Calculations on TiCl2F (P42/mmc) with r2SCAN+rVV10 yield an energy above the lowest-energy combination of other phases of 39 meV/atom. Calculations on monoclinic Ba4CdZnP4 (No. 8) with r2SCAN+rVV10 yield an energy above the lowest-energy combination of other phases of 23 meV/atom. Calculations on hexagonal Ca2ThS3 (No. 194) with r2SCAN+rVV10 yield an energy above the lowest-energy combination of other phases of 51 meV/atom. With r2SCAN+rVV10, we obtain for tetragonal Cs2PtI4Cl2 (No. 139) an energy above the lowest-energy combination of other phases of 24 meV/atom. Calculations on monoclinic La2TeI4 (No. 12) with r2SCAN+rVV10 yield an energy above the lowest-energy combination of other phases of 27 meV/atom. With r2SCAN+U, we obtain for tetragonal LiMnCrF6 (No. 102) an energy above the lowest-energy combination of other phases of 8 meV/atom. Calculations on orthorhombic UO3 (No. 62) with r2SCAN meta-GGA yield an energy above the lowest-energy combination of other phases of -80 meV/atom. Calculations on orthorhombic CsAu2As (No. 74) with r2SCAN meta-GGA yield an energy above the lowest-energy combination of other phases of 40 meV/atom.